DFT results

Calculations on a (001) slab of Sc2SeSi (space group Cmcm) (thickness t = 7.4 Å) with r²SCAN+SOC (remark: doubtful: the average over energy may be far from the value at the Fermi level itself, and can even change the other way) yield a density of states within about 0.2 eV of the Fermi level of 0.673 states/eV per atom.